First-principles data

Formula, Symmetry, Method, Result
intermetallic LaMg2Ir2, No. 139, r²SCAN, bulk modulus B 95 GPa
YSc3P4, Cmmm, r²SCAN, imaginary dielectric function ε2 (interband only) at 3 eV 11; imaginary dielectric function ε2 (interband only) at 5 eV 8.7
calcium magnesium sulfide (Ca2MgS3), No. 164, r²SCAN, energy spacing of the two uppermost valence bands 0.02 eV
intermetallic LaScGa, No. 62, r²SCAN, atomic volume 26.1 Å^3/atom
RhInSn, I4/mmm, r²SCAN, computed bandgap 0.00 eV
intermetallic Pd2CuAu3, No. 65, r²SCAN, "real permittivity ε′ at 633 nm -8.3; optical dielectric constant (imaginary part, 633 nm) 15"
rubidium cobalt oxide (Rb3CoO2), No. 62, r²SCAN, Neel temperature 4.5 K; mean-field estimate of the ordering temperature 8.6 K; Weiss constant θ -11 K; magnon bandwidth W 2.3 meV; highest magnon speed 1.1 km/s; smallest spin wave velocity 0.54 km/s
CaMgIn2, P4/mmm, r²SCAN, atomic volume 25.2 Å^3/atom